First-principles data

hybrid DFT (HSE06) predicts that orthorhombic ordered In0.25Al0.75P0.25Sb0.75 (Pmm2, #25) has a calculated direct gap Eg,dir of 1.104 eV.
rMS-RPBEl gives Cu8Ru (I4/mmm) a density of electronic states g(E) within roughly 0.2 eV on either side of the Fermi level of 0.682 states/eV per atom.
DFT-PBEsol gives Mn2B2Ge (Cmmm) a density of electronic states g(E) within roughly 0.2 eV on either side of the Fermi level of 0.628 states/eV per atom, a spin polarisation in the vicinity of the Fermi level of 31.47 % and a largest on-site spin moment of 0.670 μB.
PET-OMat-S (machine-learned potential) gives monoclinic ordered LiAl0.5Ga0.5Te2 (Pc, #7) (remark: without LO-TO splitting) a maximum zone-center phonon frequency (no LO-TO splitting) of 327 cm^-1.
HSE06+D3 gives C7H6N2 (P21) (at 2 GPa) an average electron effective mass of 2.48 m_0.
PET-MAD-S 1.6 (machine-learned potential) predicts that orthorhombic AlAs2Sc5Zr (Amm2, #38) has an arithmetic mean of the Voigt and Reuss shear moduli of 39.91 GPa, a Hill-averaged Young's modulus of 102.2 GPa, a ν_VRH of 0.280, a longitudinal sound speed in the polycrystalline material of 5.439 km s⁻¹, a transverse elastic wave velocity in the polycrystal of 3.005 km s⁻¹ and a Debye temperature from elastic constants of 363.8 K.
DFT (r2SCAN) predicts that orthorhombic AuBa2N (Cmcm, #63) ((001) plane strained biaxially by -1%) has a distance from nitrogen to the furthest atom in its first coordination sphere of 2.888 angstrom and a (001) out-of-plane strain of 0.945 %.
DFT (LDA) predicts that hexagonal B6Mo2Sc (P6/mmm, #191) has a density of electronic states g(E) within roughly 0.4 eV on either side of the Fermi level of 0.412 states/eV per atom.
r²SCAN+D3(BJ) gives monoclinic C6H9N3S2 (P2_1, #4) ((001) plane strained biaxially by +1.2%) an average electron effective mass of 2.57 m_0.
r²SCAN+SOC gives monoclinic GePb3Sc2 (Pm, #6) (remark: doubtful: it includes the strain energy of another functional's geometry) a ΔEf of -0.3 eV/atom.
DFT (r2SCAN) predicts that Sr2MoAgO6 (C2/m) (remark: doubtful) has an avg. NN distance rNN of 2.055 angstrom and a unit-cell parameter a of 9.741 angstrom.
HSE06+D3 gives CCl3F3Si (C2/m) (at 3 GPa) a calculated band gap of 7.7 eV.